Calculated properties

* tetragonal Bi$_2$CoAlO$_6$ (#123): MACE-MPA-0 (machine-learned potential) bulk modulus 142 GPa
* Ga3PAs2 (P3m1): PBE+D3(BJ) bulk modulus 75 GPa
* tetragonal ordered Mg$_{0.125}$Cd$_{0.125}$Zn$_{0.75}$S (#111): SevenNet-0 (machine-learned potential) bulk modulus 66 GPa
* fcc aluminum: DFT (PBEsol) bulk modulus 83 GPa; vs measured: bulk modulus 70 GPa
* tetragonal PbTiO3 (P4mm): PBE+U bulk modulus 65 GPa; vs measured: bulk modulus 82.4 GPa (tetragonal perovskite, 298 K, Birch-Murnaghan fit with K0' fixed at 4, high-pressure X-ray diffraction)
* rhombohedral MgGa$_2$As$_2$ (#166): PET-MAD-S 1.6 (machine-learned potential) bulk modulus 64 GPa
* orthorhombic perovskite magnesium metagermanate: rigid-ion Morse (force field) bulk modulus 219 GPa; vs measured: bulk modulus 229 GPa (perovskite)
* trigonal RuMoN$_2$ (#164): MACE-MPA-0 (machine-learned potential) bulk modulus 300 GPa